Simulation summary

Task: estimate the PBEsol on HSE06 geometries result for N on O's site next to interstitial Zn in wurtzite ZnO [P63mc] (charge +2, spin 1/2, about C1 symmetry, nucleus: Zn with 3 O at 1.91 to 2.00 Å and 1 N at 2.20 Å, 2.2 Å from the atom with the most spin) (remark: the isotropic part lacks core polarization).
Answer: isotropic part of the zinc-67 hyperfine coupling -11.4 MHz and axial hyperfine parameter b(⁶⁷Zn) (where A∥ = a + 2b) 2.86 MHz

Q: What does r2SCAN on HSE06 geometries give for a pair made of fluorine incorporated on the oxygen sublattice and nitrogen incorporated on the oxygen sublattice in InGaZnO₄ [P2/m] (Ga and Zn ordered in rows, charge +1, spin 1/2, on the O site with 2 Ga and 2 Zn at a mean 2.03 Å and the O site with 3 In and 1 Zn at a mean 2.12 Å, about Cs symmetry, nucleus: Zn with 4 O at 1.94 to 2.02 Å, 2.57 Å from the atom with the most spin) (remark: the isotropic part lacks core polarization)?
A: The isotropic part of the zinc-67 hyperfine coupling is -16.8 MHz and the axial hyperfine parameter b(⁶⁷Zn) (where A∥ = a + 2b) is 2.33 MHz.